1. CsScSn2F8 [P-1, triclinic]: r²SCAN hole effective mass mh* at 3° from [001] 0.97 m0, hole effective mass at 11° from [110] 2.7 m0, hole effective mass at 14° from [1−10] 4.4 m0
2. La2MgVO6 [R-3, rhombohedral]: r²SCAN+U effective hole mass parallel to the ab plane 20 m0, hole effective mass along the c axis 7.9 m0
3. Na2CdSnO4 [P2/m, monoclinic]: r²SCAN hole effective mass along the b axis 1.0 m0, hole mass 6° off the bc-plane normal 18 m0
4. LiICl6 [C2/m, monoclinic]: r²SCAN+rVV10 hole effective mass mh* at 4° from [001] 1.0 m0, hole effective mass along the b axis 4.5 m0, hole mass 4° off the bc-plane normal 9.2 m0
5. CsMnIO6 [P312, trigonal]: r²SCAN effective hole mass parallel to the ab plane 34 m0
6. KAg2GaF6 [P21/c, monoclinic]: r²SCAN hole effective mass along the b axis 5.7 m0, hole mass 7° off the bc-plane normal 9.3 m0, hole effective mass mh* at 7° from [001] 40 m0
7. NaAgFeCl4 [I212121, orthorhombic]: r²SCAN+U hole effective mass along the c axis 2.9 m0, hole effective mass along the b axis 5.5 m0, hole effective mass along [100] 9.2 m0
8. Na3Y3NpSe8 [R-3m]: r²SCAN+rVV10 effective hole mass parallel to the ab plane 5.3 m0, hole effective mass along the c axis 38 m0